According to r2SCAN+rVV10, La3CoC4 [C2/m] has an atomic volume of 16.8 Å³/atom. At the r2SCAN level, Y4Zr3O12 [P-1] shows a bulk elastic modulus of 169 GPa. At the r2SCAN level, MnB3 [R-3m] shows a largest atom-resolved magnetic moment of 2.75 μB, a magnetisation μ0M of 0.00 T, an abs(P(EF)) of 0.00 % and a lowest energy among non-FM spin configurations, referenced to FM of -39 meV per magnetic atom. According to r2SCAN, harmonic, B7AsO12 [P21/c] has a min. optical phonon freq. at Γ (DFT-r2SCAN, neg. if imag.) of 27 cm^-1, a highest q = 0 phonon frequency from the analytic part of the r2SCAN dynamical matrix of 1560 cm^-1, a min. cell-doubling phonon freq. (r2SCAN, imaginary as negative) of 13 cm^-1, a largest imaginary phonon frequency (r2SCAN, given as negative, 0 if none) of 0 cm^-1, an upper limit of the r2SCAN phonon spectrum of 1560 cm^-1 and a mean phonon wavenumber at the r²SCAN level of 671 cm^-1. According to r2SCAN, against HSE06's band edges, interstitial Cu in Ba3Ga4O9 [P-1] has a donor transition level below the conduction band minimum of 0.23 eV, a trap depth of the deepest defect level, relative to the nearest band edge of 0.80 eV and an acceptor level above the VBM of 4.45 eV. According to r2SCAN, Ti8N7 [C2/m] has a magnetization M of 0.00 μB/atom. At the PBEsol level, an Au4Ti11N8(0001) slab [R-3m] shows an E_vac − EF of 4.43 eV. At the PBEsol level, an Au2Ti4N3(0001) slab [P-3m1] shows an E_vac − EF of 4.48 eV. According to r2SCAN+rVV10, Si2O3Se [Cm] has a magnetization M of 0.00 μB/atom. At the DD-RSH-CAM with spin-orbit coupling level, Zn5Te4Se [P3m1] shows a calculated difference between the lowest direct and fundamental band gaps (E_dir − Eg) in DD-RSH-CAM of 0.00 eV. According to r2SCAN, RbHf3TiN5 [R3m] has a bulk elastic modulus of 177 GPa. According to r2SCAN, Ni6Cu3InGa2 [P-3m1] (remark: the magnetic order is undecided) has a magnetization M of 0.10 μB/atom. According to PBEsol, Pt2TlSi [Pmmn] has a magnetization M of 0.00 μB/atom. According to r2SCAN, a TiTa6Fe6(01-18) slab [R-3m] has an E_surf of 2.92 J/m^2. According to RPBE, a Pd2GaSn3(10-14) slab [R-3m] (slab: large) has an E_ads(C) from RPBE of 4.47 eV, a ΔE_CH3* (RPBE) of 0.76 eV and an energy of adsorption of C minus that of CH3 using the Hammer–Hansen–Nørskov revised PBE (RPBE) functional of 3.71 eV. According to r2SCAN+rVV10, NaBiSe2 [Fd-3m] has a magnetization M of 0.00 μB/atom.